Calculated properties

Task: estimate the HSE06 result for ScLaO2Se [Cmcm, no. 63] (+3.6% axial strain along [100] at fixed cross-section).
Answer: mean nearest-neighbor separation 2.362 angstrom, minimum first-shell distance around La 2.427 angstrom and maximum first-shell bond length around lanthanum 2.427 angstrom